First-principles data

| crystal | case | method | remark | core-level Ru 3d5/2 binding-energy shift (relative to the substrate's own line) [eV] |
|---|---|---|---|---|
| bare, unpassivated (110) RuAl | surface Ru atom (bonded to 6 Al and 4 Ru, and to Al of the adsorbate; level with the adsorbate-free surface's top heavy atom) beside reacted AlMe2Cl (split into C2H6Al (on Ru) and Cl (on Al and Ru)), surface coverage 1.00 nm⁻² | PBEsol ΔSCF on r²SCAN+rVV10 geometries | its lab check passed, but had no case like this; other products may be lower | -0.03 |